r2SCAN+rVV10//rev-vdW-DF2 run on step Rh(CH2CHCH2)(CO)2* + O* → Rh(CH2CHCH)(CO)2* + OH* on Rh(111) with a preadsorbed O coverage of 7.9 nm⁻², simulation cell of 1.01 nm² in the surface plane (remark: the same calculation in rev-vdW-DF2 missed its lab check on clean surfaces' barriers; the layer rearranges into a higher form than its reference, and a lower one may exist; the search may have missed a lower arrangement of the layer; the slab's lower magnetic state isn't used) finished: activation barrier from the separately adsorbed reactants = 1.74 eV, energy of the transition state less that on the clean surface, both relative to the gas = 2.57 eV
RPBE//rev-vdW-DF2 run on the reaction ZrCpCl3* + Al(CH3)2* → ZrCpCl2* + Al(CH3)2Cl* on Al-terminated D023-ZrAl3(110) (remark: the barrier may be too low, as DFT didn't follow the whole path) finished: activation barrier from the separately adsorbed reactants = 0.23 eV